Simulation summary

[r2SCAN+U] ZnPuF6·3H2O (P-1): energy above the hull (EAH) = 0.0 meV atom⁻¹, density ρ = 4.83 g/cm3
[r2SCAN meta-GGA] Ta3Fe2 (P4/mmm): mean net atomic charge of Ta from Bader analysis = 0.54 e, mean net atomic charge of Fe from Bader analysis = -0.82 e
[r2SCAN meta-GGA] HfFeC (P-62m): electric field gradient Vzz at Hf = -2.33 ×10²¹ V/m², hafnium electric field gradient (EFG) asymmetry parameter = 0.47, Hf quadrupolar coupling constant CQ (absolute value) = 190 MHz, highest ν_NQR(Hf) = 39.8 MHz, electric field gradient Vzz at Fe = -2.99 ×10²¹ V/m², iron electric field gradient (EFG) asymmetry parameter = 0.34
[r2SCAN meta-GGA] Ca3ZrTa3N8 (R-3m): calculated band-gap energy = 0.0 eV
[HSE06 hybrid DFT] Cs3Sm2AcSe6 (C2/m) (remark: 4f levels left out): calculated minimum direct band gap = 3.08 eV, calculated electronic band gap Eg with SOC included = 2.63 eV, calculated smallest same-k valence-to-conduction gap with SOC = 2.99 eV
[r2SCAN meta-GGA] Ti4Ta2Ge3C3 (C2/c): average Bader volume per Ti atom = 9.2 Å³, average Bader volume per Ta atom = 13.3 Å³, average Bader volume per Ge atom = 20.5 Å³, average Bader volume per C atom = 12.4 Å³
[r2SCAN meta-GGA] Zr6Fe2Pd (Immm): V/N = 20 Å³/atom
[r2SCAN meta-GGA] Mg12PtIn3 (P4/mmm): calculated electronic band gap Eg with SOC included = 0.00 eV